Simulation summary

BaIr₂Sn₂ in I4/mmm, #139 was studied in GGA-PBE, where its volume equals 24.4 Å³ per atom. Within LDA against the same mixture, Ni2Si in Pnma (compare: mixture) is found to have an energy in LDA above the mixture of its competing phases of -47 meV per atom. As₂BMn₃Zr₃ in P6̄2m, #189 was studied in r²SCAN, where its net moment equals 0.92 μB per atom. Within r²SCAN, Ce₃Co₂Ge₂ in Immm, #71 is found to have a largest atomic moment of 1.05 μB, a magnetisation of 0.11 T, a size of the spin polarisation at Fermi level of 7 % and a lead of parallel spins over the best other order of 40 meV per magnetic atom. Cl₆Li₂Pd in C2/m, #12 was studied in r2SCAN+rVV10, where its density equals 2.96 g/cm³, its energy above competing phases equals -50 meV/atom and its cohesive energy equals 3.04 eV/atom. AlInS₃ in Cmc2₁, #36 was studied in r2SCAN+rVV10, where its density equals 3.55 g/cm³, its energy above competing phases equals 3 meV/atom and its cohesive energy equals 4.14 eV/atom. CeFS in P4/nmm, #129 (U: 5, valence: 3) was studied in r2SCAN+U, with Ce³⁺ and U = 5 eV, where its position of the highest filled 4f level by r2SCAN+U equals -1.8 eV and its position of the lowest empty 4f level by r2SCAN+U equals 4.2 eV. Within VASP (PBEsol, Makov-Payne), 4-fold coordinated vacancy with a neighboring Ga atom in Y₂O₃ at a relative chemical potential Δμ(O) of −3 eV is found to have a depth of the first electron of 1.60 eV and an optical depth of the first electron of 2.63 eV.